{"compound": "H2(ads) on (Al,Rh)-terminated RhAl(110) with preadsorbed Al (15.8 nm⁻²)", "system": "simulation cell of 1.01 nm² in the surface plane", "method": "rev-vdW-DF2", "intramolecular H–H bond length of the adsorbed species [Å]": 0.75}